{"formula": "tetragonal B₅N₂P₂As", "sg": "I4̄m2, #119", "case": "boron-site zinc (next to 2 N), on 1 of 25 sublattice sites", "xc": "LDA", "remark": "doubtful: it includes the strain energy of another functional's geometry", "substitution energy [eV]": 0.35}
{"formula": "tetragonal HfTiNbPd", "sg": "P4mm, #99", "case": "(1 1 0) surface, 11.5 Å thick", "xc": "MVS", "work function [eV]": 4.23}
{"formula": "cubic YPdAuIn", "sg": "F4̄3m, #216", "case": "(1 1 0) surface, 9.6 Å thick", "xc": "r²SCAN+SOC", "work function [eV]": 3.64}
{"formula": "monoclinic Ca₂AlGeAs", "sg": "P2₁/m, #11", "case": "(0 1 0) surface, 12.7 Å thick", "xc": "PBEsol", "ionization energy [eV]": 3.68}
{"formula": "HfTi3Ga2", "sg": "Pmc21", "case": "(110) surface, 9.5 Å film", "xc": "HSE06", "computed band gap [eV]": 0.00}
{"formula": "monoclinic YScIn₂N₄", "sg": "P2/m, #10", "case": "scandium-site lead, on 1 of 4 sublattice sites", "xc": "PBEsol", "computed widest gap near the Fermi level [eV]": 0.791, "computed gap between filled and empty levels [eV]": 0.000}
{"formula": "TiCu2Al3", "sg": "Pm", "case": "neutral Cu vacancy (9-fold site), 24-atom cell, from the pure elements", "xc": "r2SCAN", "defect formation energy [eV]": 0.92}
{"formula": "InAlGaAs2Sb", "sg": "P1", "xc": "optB88-vdW", "remark": "doubtful: it includes the strain energy of another functional's geometry", "energy of formation [eV/atom]": -0.28}
{"formula": "Hf₂TiSe₂Te₄", "case": "tellurium-site bromine (next to 3 Hf) in a sheet, on 1 of 12 sublattice sites", "xc": "HSE06", "remark": "doubtful", "density of states within about 0.4 eV of the Fermi level [states/eV per atom]": 0.223}
{"formula": "trigonal Sr₂In", "sg": "P31m, #157", "case": "neutral interstitial indium, 27 atoms/cell", "xc": "PBEsol", "density of states within about 0.4 eV of the Fermi level [states/eV per atom]": 0.849}
{"formula": "orthorhombic CrPd₅Au₆", "sg": "Immm, #71", "case": "(0 0 1) surface, 17.9 Å thick", "xc": "r2SCAN", "remark": "not the ground state", "work function [eV]": 5.18}
{"formula": "tetragonal MoAl₄", "sg": "I4/m, #87", "xc": "PBEsol", "density of states within about 0.2 eV of the Fermi level [states/eV per atom]": 0.519}
{"formula": "rhombohedral Sr₃NiPbO₆", "sg": "R3̄c, #167", "xc": "PBEsol", "largest spin moment on one atom [μB]": 1.495}
{"formula": "monoclinic Mo₂N₃", "sg": "Cm, #8", "xc": "MACE-MPA-0 (machine-learned potential)", "remark": "without LO-TO splitting", "top optical phonon [cm-1]": 642}
{"formula": "orthorhombic Ni₂AuZn", "sg": "Pmmn, #59", "xc": "r2SCAN", "lattice constant a [Å]": 4.266, "lattice constant b [Å]": 5.400, "lattice constant c [Å]": 4.453, "density [g/cm³]": 12.29, "mean distance to the nearest neighbour [Å]": 2.520, "shortest distance between two atoms [Å]": 2.495}
{"formula": "orthorhombic Sr₂GeTe₄", "sg": "Ama2, #40", "case": "tellurium-site phosphorus (site 3 of 3), on 1 of 16 sublattice sites", "xc": "r2SCAN", "computed widest gap near the Fermi level [eV]": 0.579, "computed gap between filled and empty levels [eV]": 0.000}